compound & case & method & thermoelectric power factor (PF) along the most favorable axis divided by that of an untextured polycrystal, for holes \\
\hline
chalcopyrite CuBSe$_{2}$ & temperature: 600, doping: 20 & DFT (r2SCAN) & 1.06 \\